DFT results

## amorphous In-Zn oxide (In:Zn = 1:2), Zn atom (bonded to 5 O; 3.84 Å from the defect) at an O vacancy (charge 0; the missing O was bonded to 2 In and 2 Zn; nearest metals Zn at 1.7 Å, In at 2.1 Å, In at 2.1 Å, Zn at 2.7 Å and Zn at 3.3 Å)
LAK on r2SCAN geometries results
remark: such values missed their lab check; a learned potential made the glass; it may ionize in a larger cell
⁶⁷Zn quadrupole coupling constant (C_Q): 25.9 MHz

## reconstructed clean m-HfO2(001) surface, subsequently with O exchanged for 2 F (5.7 per nm²), recoil ejection of HfF4 from the surface, kick along the outward normal to the group HfF4 as a whole with ligands that it shared with its neighbours, which has 3 Hf-O and 3 F-Hf bonds to the surface and whose Hf lies 1.69 Å below the highest atom, 1.06 nm² cell at 0 K, one trajectory after a recoil of 11.91 eV
r2SCAN molecular dynamics results
remark: may be off, as the trajectory didn't conserve energy well
force pulling the HfF4 fragment back toward the surface at 20.04 fs: 5.70 eV/Å
force pulling the HfF4 fragment back toward the surface at 38.04 fs: 4.90 eV/Å
force pulling the HfF4 fragment back toward the surface at 62.04 fs: 4.17 eV/Å
force pulling the HfF4 fragment back toward the surface at 89.04 fs: 2.54 eV/Å
force pulling the HfF4 fragment back toward the surface at 123.65 fs: 0.91 eV/Å
force pulling the HfF4 fragment back toward the surface at 164.52 fs: 1.47 eV/Å

## Ge (germanium), complex formed by S at a substitutional site and P at a substitutional site, at the measured lattice, charge +1, C3v symmetry, local vibrational mode: the highest of 2, 2-fold degenerate
RPBE results
harmonic vibrational frequency (64-site supercell, single k-point): 348 cm^-1

## Si(110) surface with all other sites capped by H, band of the bend of SiH bonded to three Si (4 modes per cell) beside the reacting site before the step SiH2Cl2(g) → SiH2Cl* + Cl* (at two bonded surface atoms (bare Si and bare Si)), 1.3 nm² cell
DFT-PBEsol results
remark: not checked against measurements
infrared intensity per cell for polarization perpendicular to the surface: 1.6 km/mol